Crystal & Symmetry & Case & Method & Remark & Mean distance from Mg to 4 C neighbours (for the defect's Mg) [Å] \\
\hline
4H-SiC & P6$_{3}$mc & Sc substituting for Si next to Mg substituting for Si ($\mathrm{Sc_{Si}}$–$\mathrm{Mg_{Si}}$), 4H polytype, charge state -1, point group Cs & HSE06 at r2SCAN's lattice & the ground state's spin is unsure & 2.082 \\